DFT results

Task: estimate the HSE06 result for the (11-20) surface of Sr2PdGa3 (P-6m2) (8.7 Å film).
Answer: near-Fermi-level density of states (DOS, window half-width ≈ 0.2 eV) 0.455 states/eV per atom

Q: What does optB88-vdW give for a HfMoZnZr(110) slab (#216) (4.7 Å film)?
A: The near-Fermi-level density of states (DOS, window half-width ≈ 0.2 eV) is 1.327 states/eV per atom.

Q: What does rev-vdW-DF2 give for Bi2HgSn (#166)?
A: The near-Fermi-level density of states (DOS, window half-width ≈ 0.2 eV) is 0.613 states/eV per atom, the ⟨vF⟩ is 9.782 10⁵ m/s, the G_Hill is 13.22 GPa, the Young's modulus E in the Hill approximation is 36.06 GPa, the elastic stiffness constant C11 is 62.68 GPa and the elastic stiffness constant C12 is 30.55 GPa.

Q: What does r²SCAN give for the (010) surface of Ba6PtAs2 (C2/m) (6.9 Å film)?
A: The near-Fermi-level density of states (DOS, window half-width ≈ 0.2 eV) is 0.787 states/eV per atom.

Task: estimate the HISS result for a Ca4Se5Y(110) slab (#139) (11.6 Å film).
Answer: near-Fermi-level density of states (DOS, window half-width ≈ 0.2 eV) 0.144 states/eV per atom

Task: estimate the GGA-PBEsol result for a Ta8W(100) slab (#139) (4.9 Å film).
Answer: near-Fermi-level density of states (DOS, window half-width ≈ 0.2 eV) 0.694 states/eV per atom

Task: estimate the HSE06 result for a (10-10) film of VMoSi (about 12 Å thick (on the ordered crystal's own axes), with Hf for the outermost V).
Answer: near-Fermi-level density of states (DOS, window half-width ≈ 0.2 eV) 0.317 states/eV per atom

Q: What does LDA give for Co3MoSi5 (#156)?
A: The near-Fermi-level density of states (DOS, window half-width ≈ 0.2 eV) is 0.228 states/eV per atom.

Q: What does SOGGA give for a F3Nb2O2(001) slab (#15) (13.4 Å film)?
A: The near-Fermi-level density of states (DOS, window half-width ≈ 0.2 eV) is 0.326 states/eV per atom.

Task: estimate the optPBE-vdW result for an Al4RuSc5(110) slab (#123) (7.0 Å film).
Answer: near-Fermi-level density of states (DOS, window half-width ≈ 0.2 eV) 0.936 states/eV per atom

Task: estimate the r²SCAN result for a Co3IrNb2(10-10) slab (#194) (4.1 Å film).
Answer: near-Fermi-level density of states (DOS, window half-width ≈ 0.2 eV) 1.363 states/eV per atom

Task: estimate the vdW-DF-cx result for a CuInSn(11-20) slab (#166) (8.9 Å film).
Answer: near-Fermi-level density of states (DOS, window half-width ≈ 0.2 eV) 0.345 states/eV per atom

Task: estimate the BEEF-vdW result for GaPd2Sc (#194).
Answer: near-Fermi-level density of states (DOS, window half-width ≈ 0.2 eV) 0.636 states/eV per atom

Task: estimate the r²SCAN result for the (11-20) surface of Sc4Ru2ZnGa (R-3m) (11.4 Å film).
Answer: near-Fermi-level density of states (DOS, window half-width ≈ 0.2 eV) 0.694 states/eV per atom

Q: What does mTASK give for L12 Pt3Ti?
A: The near-Fermi-level density of states (DOS, window half-width ≈ 0.2 eV) is 0.295 states/eV per atom and the ⟨vF⟩ is 3.209 10⁵ m/s.

Q: What does GGA-PBEsol give for a NbPTa2(010) slab (#63) (4.8 Å film)?
A: The near-Fermi-level density of states (DOS, window half-width ≈ 0.2 eV) is 1.157 states/eV per atom.

Task: estimate the rev-vdW-DF2 result for AlB2-type tantalum diboride.
Answer: near-Fermi-level density of states (DOS, window half-width ≈ 0.2 eV) 0.334 states/eV per atom and ⟨vF⟩ 8.779 10⁵ m/s

Q: What does HSEsol give for a film, in (10-10) orientation, of AgSc6Zr2 (about 15 Å thick (on the ordered crystal's own axes))?
A: The near-Fermi-level density of states (DOS, window half-width ≈ 0.2 eV) is 1.094 states/eV per atom.

Q: What does r2SCAN+D3(BJ) give for a HfInNb(110) slab (#107) (17.5 Å film)?
A: The near-Fermi-level density of states (DOS, window half-width ≈ 0.2 eV) is 1.201 states/eV per atom.

Task: estimate the mBEEF result for a film, in (10-10) orientation, of Ga3RhY2 (about 14 Å thick (on the ordered crystal's own axes)).
Answer: near-Fermi-level density of states (DOS, window half-width ≈ 0.2 eV) 0.439 states/eV per atom

Q: What does LDA give for the (110) surface of MgNi2Al (Fm-3m) (4.1 Å film)?
A: The near-Fermi-level density of states (DOS, window half-width ≈ 0.2 eV) is 0.603 states/eV per atom.

Q: What does TM give for Cl6Li2Os (#148)?
A: The near-Fermi-level density of states (DOS, window half-width ≈ 0.2 eV) is 0.616 states/eV per atom, the spin polarization ratio near the Fermi energy is -100 % and the maximum atom-resolved spin moment is 1.464 μB.

Q: What does WC give for a GaInTe(11-20) slab (#156) (10.4 Å film)?
A: The near-Fermi-level density of states (DOS, window half-width ≈ 0.2 eV) is 0.302 states/eV per atom.

Task: estimate the HSE06 result for an Ag2LaZn(11-20) slab (#166) (9.1 Å film).
Answer: near-Fermi-level density of states (DOS, window half-width ≈ 0.2 eV) 0.632 states/eV per atom

Q: What does r²SCAN give for a Pd8PtSn2(001) slab (#71) (11.8 Å film)?
A: The near-Fermi-level density of states (DOS, window half-width ≈ 0.2 eV) is 0.529 states/eV per atom.

Q: What does r2SCAN+rVV10 give for a sheet of CoTeI (Pmmn) (2 layers)?
A: The near-Fermi-level density of states (DOS, window half-width ≈ 0.2 eV) is 0.326 states/eV per atom.

Task: estimate the r²SCAN result for a Ga2Pt4Sr(001) slab (#136) (6.0 Å film).
Answer: near-Fermi-level density of states (DOS, window half-width ≈ 0.2 eV) 0.511 states/eV per atom

Task: estimate the rMS-RPBEl result for a two-dimensional structure of AsNi5Te2 (#139) (2 layers).
Answer: near-Fermi-level density of states (DOS, window half-width ≈ 0.2 eV) 0.700 states/eV per atom

Task: estimate the r²SCAN result for a PdPt2Ti2(100) slab (#127) (3.6 Å film).
Answer: near-Fermi-level density of states (DOS, window half-width ≈ 0.2 eV) 1.182 states/eV per atom

Task: estimate the HSE06 result for a Co2Fe3Mn(100) slab (#65) (7.9 Å film).
Answer: near-Fermi-level density of states (DOS, window half-width ≈ 0.2 eV) 0.203 states/eV per atom, spin polarization ratio near the Fermi energy 32.80 % and maximum atom-resolved spin moment 4.171 μB

Q: What does r2SCAN+SOC give for the (100) surface of Cu2Ge (P4/nmm) (9.2 Å film)?
A: The near-Fermi-level density of states (DOS, window half-width ≈ 0.2 eV) is 0.467 states/eV per atom.

Task: estimate the GGA-PBEsol result for the (100) surface of CaCoMnGe2 (I-4m2) (5.9 Å film).
Answer: near-Fermi-level density of states (DOS, window half-width ≈ 0.2 eV) 0.687 states/eV per atom and maximum atom-resolved spin moment 3.005 μB